crystal, symmetry, case, method, remark, energy of substitution [eV]
PtPd3P, C2/m, "Zn at the Pt position, sublattice concentration 1/6", r²SCAN+SOC, doubtful: it includes the strain energy of another functional's geometry, -0.22
Co3Si, P6_3/mmc, "Cr at the Co position, sublattice concentration 1/18", PET-OMat-S (machine-learned potential), -, 0.24
Li2LaAlO4, I-42m, "Mg substituting for Li, 1 in 8", DFT-HSE06, -, 2.64
ScTaRuIr, F-43m, "Mo at the Ta position, sublattice concentration 1/8", DFT-r2SCAN, -, 1.39